Calculated properties

[r2SCAN+rVV10] SiO2(101) (α-cristobalite, 4.9 F nm⁻²), N atom (in C6H18N3Zr; bonded to 2 C and Zr; one of 2 alike) of reacted Zr(NMe2)4 (split into C6H18FN3Zr (with F from the slab, on O and Si) and C2H6N (on Si)), adsorbate coverage of 0.61 per nm² (remark: other products may be lower): minimum N–C bond length = 1.44 Å, largest bond length d(N–C) = 1.45 Å, N–Zr bond length = 2.01 Å, Δz above the uppermost heavy atom of the adsorbate-free surface = 2.1 Å
[r2SCAN+rVV10] bare NiSi(010), in the setting Pnma, whose b is the shortest axis, N atom (bonded to 2 C and Zr, and to Si of the surface; one of 2 alike) of intact adsorbed Zr(NEtMe)4, coverage 0.44 per nm² (remark: the thin slab distorts; the surface is metastable, as it has a lower form; partly dissociated, with a bond stretched by over 18%): minimum N–C bond length = 1.47 Å, largest bond length d(N–C) = 1.49 Å, N–Zr bond length = 2.45 Å, adsorbate–surface N–Si bond length = 1.84 Å, Δz above the uppermost heavy atom of the adsorbate-free surface = 2.0 Å